DFT results

At the DFT-HSE06 level, amorphous SiAlScOxNy (Si:Al:Sc = 37:36:27, O:N = 75:25) (remark: a learned potential made the glass) shows a theoretical band gap including tail states of 4.489 eV.